First-principles data

hydroxylated m-HfO2(-111) slab with 2.3 singly coordinated and 2.3 bridge-bonded OH groups per nm² of surface, surface O atom (bonded to 2 Hf, and to Hf of the adsorbate; 0.7 Å below the adsorbate-free surface's top heavy atom) beside the adsorbed product of the step O-H* + O-Hf(OtBu)3* → (O)2Hf(OtBu)2* + tBuOH (earlier: Hf(OtBu)4 binds at O-H and loses OtBu as tBuOH), at a coverage of 0.76/nm² by r2SCAN on r2SCAN+rVV10 geometries (remark: the product may have lower forms) -> ground-state q_Bader(O) -1.30 e, atoms-in-molecules (AIM) charge on O with the core vacancy present and its charge counted -0.79 e
hexagonal La2O3 in P-3m1, Sr on La's site, charge -1, atom: O with 3 La at 2.33 to 2.41 Å and 1 Sr at 2.44 Å, 2.4 Å from the defect by DFT-r2SCAN -> O Bader charge q (ground state) -1.38 e, Bader charge difference Δq of O (defective minus pristine crystal) -0.02 e